1. chlorine-assisted abstraction H2O* + Cl* → HCl* + OH* on Rh(211) precovered with 5.6 Cl per nm², surface cell area 1.07 nm²: harmonic transition-state theory on RPBE//rev-vdW-DF2 log10 of the forward rate constant in site⁻¹ s⁻¹ at 200 °C and unit coverages -2.4, log10 of the forward rate constant in site⁻¹ s⁻¹ at 300 °C and unit coverages 0.2, log10 of the forward rate constant in site⁻¹ s⁻¹ at 400 °C and unit coverages 2.0, lg(k_rev/s⁻¹) at 300 °C, site-normalised, unit coverages 7.2
2. surface reaction IrF6_ads → IrF5_ads + F_ads on single-crystal Ir(100): harmonic transition-state theory on rev-vdW-DF2 (remark: this method missed its lab check on barriers) log10 of the rate constant of the forward reaction in s⁻¹ at 200 °C 12.2, log10 of the rate constant of the forward reaction in s⁻¹ at 300 °C 12.3, log10 of the rate constant of the forward reaction in s⁻¹ at 400 °C 12.4, lg(k_rev/s⁻¹) at 300 °C, site-normalised, unit coverages -0.3, log10 of the fraction of gas-phase collisions with the surface that lead to reaction at 300 °C 0.0
3. loss of one H atom from adsorbed CH3C(CH2)NCCH3 to the Co/Si-terminated CoSi2(110) surface, leaving CH3CNC(CH2)CH2* and H*: harmonic transition-state theory on RPBE//rev-vdW-DF2 (remark: the surface itself rearranges) log10 of the rate constant of the forward reaction in s⁻¹ at 200 °C 5.9, log10 of the rate constant of the forward reaction in s⁻¹ at 300 °C 7.2, log10 of the rate constant of the forward reaction in s⁻¹ at 400 °C 8.1, lg(k_rev/s⁻¹) at 300 °C, site-normalised, unit coverages 9.5
4. the reaction chd* → cyclo[CH2CHCHCHCHCH]* + H* on Al/Ru-terminated RuAl(110), chd: 1,3-cyclohexadiene: harmonic transition-state theory on r²SCAN+rVV10//rev-vdW-DF2 (remark: the same calculation in rev-vdW-DF2 missed its lab check on barriers; the slab's lower magnetic state isn't used) log10 of the rate constant of the forward reaction in s⁻¹ at 200 °C 13.0, log10 of the rate constant of the forward reaction in s⁻¹ at 300 °C 13.1, log10 of the rate constant of the forward reaction in s⁻¹ at 400 °C 13.1, lg(k_rev/s⁻¹) at 300 °C, site-normalised, unit coverages 6.5, log10 of the fraction of gas-phase collisions with the surface that lead to reaction at 300 °C 0.0
5. reaction MoCp(CO)2(NO)* → MoCp(CO)2* + NO* on Mo(110) precovered with 11.4 O per nm², surface cell area 1.75 nm²: harmonic transition-state theory on optB88-vdW//rev-vdW-DF2 (remark: the same calculation in rev-vdW-DF2 missed its lab check on clean surfaces' barriers; the layer rearranges into a higher form than its reference, and a lower one may exist; the layer has a lower arrangement that the search missed; may be too fast, as any rise to the separated fragments isn't counted) log10 of the rate constant of the forward reaction in s⁻¹ at 200 °C 4.1, log10 of the rate constant of the forward reaction in s⁻¹ at 300 °C 5.8, log10 of the rate constant of the forward reaction in s⁻¹ at 400 °C 7.0
6. SiFI3(ads) → SiI3(ads) + F(ads) on tetragonal MoSi2(110) (Mo/Si termination): harmonic transition-state theory on optB88-vdW//rev-vdW-DF2 (remark: the same calculation in rev-vdW-DF2 missed its lab check on barriers; the saddle has no imaginary mode on a rigid slab; it probably has a faster way to split; an earlier saddle may be higher) log10 of the rate constant of the forward reaction in s⁻¹ at 200 °C 6.4, log10 of the rate constant of the forward reaction in s⁻¹ at 300 °C 7.5, log10 of the rate constant of the forward reaction in s⁻¹ at 400 °C 8.3, lg(k_rev/s⁻¹) at 300 °C, site-normalised, unit coverages 9.5, log10 of the fraction of gas-phase collisions with the surface that lead to reaction at 300 °C 0.0
7. the reaction SiH4* → SiH3* + H* on Ru(0001) precovered with 3.1 Me-amd per nm², 1.59 nm² cell, Me-amd: N,N'-dimethylacetamidinate: harmonic transition-state theory on RPBE//rev-vdW-DF2 (remark: an adsorbed state may be short-lived; it may split as it lands) log10 of the rate constant of the forward reaction in s⁻¹ at 200 °C 12.9, log10 of the rate constant of the forward reaction in s⁻¹ at 300 °C 12.9, log10 of the rate constant of the forward reaction in s⁻¹ at 400 °C 12.9
8. scission of Al(C2H5)I* into AlI* and C2H5* on Al-terminated ZrAl3 (110) in the D0₂₃ (ZrAl3-type) structure: harmonic transition-state theory on optB88-vdW//rev-vdW-DF2 (remark: the same calculation in rev-vdW-DF2 missed its lab check on barriers) log10 of the rate constant of the forward reaction in s⁻¹ at 200 °C 7.5, log10 of the rate constant of the forward reaction in s⁻¹ at 300 °C 8.3, log10 of the rate constant of the forward reaction in s⁻¹ at 400 °C 8.9, lg(k_rev/s⁻¹) at 300 °C, site-normalised, unit coverages 11.6
9. the reaction Si2H6* → 2 SiH3* on Si-terminated C54-TiSi2(111) precovered with 10.3 CH3 per nm², 1.36 nm² cell: harmonic transition-state theory on optB88-vdW//rev-vdW-DF2 (remark: the same calculation in rev-vdW-DF2 missed its lab check on clean surfaces' barriers; the surface itself rearranges; the layer rearranges into a lower form than its reference; an adsorbed state may be short-lived; the layer has a lower arrangement that the search missed; the barrier may be too high, as the path starts above the reactants' lowest state; the program warned about an electronic state; counts from the reactant's rearranged layer; the top may be too high, as its layer is in a higher form than the reactant's; may include a further rebuilding of the surface; the barrier may be too low, as DFT didn't follow the whole path) log10 of the rate constant of the forward reaction in s⁻¹ at 200 °C -21.1, log10 of the rate constant of the forward reaction in s⁻¹ at 300 °C -14.7, log10 of the rate constant of the forward reaction in s⁻¹ at 400 °C -10.1
10. CF2C(O)CC(CF3)O* → CF2C(O)CC(CF2)O* + F* on Al/Cu-terminated η2-CuAl(001) (axes b < c < a): harmonic transition-state theory on rev-vdW-DF2 (remark: this method missed its lab check on barriers) log10 of the rate constant of the forward reaction in s⁻¹ at 200 °C 8.5, log10 of the rate constant of the forward reaction in s⁻¹ at 300 °C 9.3, log10 of the rate constant of the forward reaction in s⁻¹ at 400 °C 9.8, lg(k_rev/s⁻¹) at 300 °C, site-normalised, unit coverages -2.7
11. reaction Mo((CH3)3CN)2(N(CH3)2)2* + H* → Mo((CH3)3CN)2(N(CH3)2)* + HN(CH3)2* on Si-terminated Mo3Si(110): harmonic transition-state theory on r²SCAN+rVV10//rev-vdW-DF2 (remark: the same calculation in rev-vdW-DF2 missed its lab check on barriers; a lower path, on which other bonds change too, may exist) log10 of the forward rate constant in site⁻¹ s⁻¹ at 200 °C and unit coverages -0.2, log10 of the forward rate constant in site⁻¹ s⁻¹ at 300 °C and unit coverages 2.4, log10 of the forward rate constant in site⁻¹ s⁻¹ at 400 °C and unit coverages 4.2
12. the reaction CH3C(CH2)N* → CH3C(CH)N* + H* on Ni/Si-terminated NiSi(010) (axes b < a < c): harmonic transition-state theory on optB88-vdW//rev-vdW-DF2 (remark: the same calculation in rev-vdW-DF2 missed its lab check on barriers) log10 of the rate constant of the forward reaction in s⁻¹ at 200 °C 1.5, log10 of the rate constant of the forward reaction in s⁻¹ at 300 °C 3.6, log10 of the rate constant of the forward reaction in s⁻¹ at 400 °C 5.0, lg(k_rev/s⁻¹) at 300 °C, site-normalised, unit coverages 4.3
13. loss of one H atom from adsorbed SiH2Cl to the Si/Ti-terminated Ti5Si3(0001) surface, leaving SiHCl* and H*: harmonic transition-state theory on RPBE//rev-vdW-DF2 (remark: the program warned about an electronic state) log10 of the rate constant of the forward reaction in s⁻¹ at 200 °C 7.8, log10 of the rate constant of the forward reaction in s⁻¹ at 300 °C 8.7, log10 of the rate constant of the forward reaction in s⁻¹ at 400 °C 9.4, lg(k_rev/s⁻¹) at 300 °C, site-normalised, unit coverages 2.2
14. the reaction Cu(iPr-amd)* + H* → Cu* + HiPr-amd* on Al-terminated θ-CuAl2(001) precovered with 16.4 H per nm², 1.83 nm² cell, HiPr-amd: N,N'-diisopropylacetamidine, iPr-amd: N,N'-diisopropylacetamidinate: harmonic transition-state theory on r²SCAN+rVV10//rev-vdW-DF2 (remark: the same calculation in rev-vdW-DF2 missed its lab check on clean surfaces' barriers; the surface itself rearranges; the layer rearranges into a higher form than its reference, and a lower one may exist; the barrier may be too high, as the path starts above the reactants' lowest state; may include a further rebuilding of the surface; the barrier may be too low, as DFT didn't follow the whole path; may be too fast, as any rise to the separated fragments isn't counted) log10 of the forward rate constant in site⁻¹ s⁻¹ at 200 °C and unit coverages -8.7, log10 of the forward rate constant in site⁻¹ s⁻¹ at 300 °C and unit coverages -4.8, log10 of the forward rate constant in site⁻¹ s⁻¹ at 400 °C and unit coverages -2.1
15. reaction HfHCpCl2* → HfHCpCl* + Cl* on Hf/N-terminated HfN(100): harmonic transition-state theory on r²SCAN+rVV10//rev-vdW-DF2 (remark: the same calculation in rev-vdW-DF2 missed its lab check on barriers) log10 of the rate constant of the forward reaction in s⁻¹ at 200 °C 8.9, log10 of the rate constant of the forward reaction in s⁻¹ at 300 °C 9.6, log10 of the rate constant of the forward reaction in s⁻¹ at 400 °C 10.0, lg(k_rev/s⁻¹) at 300 °C, site-normalised, unit coverages 9.4
16. CHCHCCHCH_ads → CHCHCCHC_ads + H_ads on aluminum-terminated NiAl(100): harmonic transition-state theory on r²SCAN+rVV10//rev-vdW-DF2 (remark: the same calculation in rev-vdW-DF2 missed its lab check on barriers) log10 of the rate constant of the forward reaction in s⁻¹ at 200 °C -8.4, log10 of the rate constant of the forward reaction in s⁻¹ at 300 °C -4.6, log10 of the rate constant of the forward reaction in s⁻¹ at 400 °C -1.9, lg(k_rev/s⁻¹) at 300 °C, site-normalised, unit coverages 2.7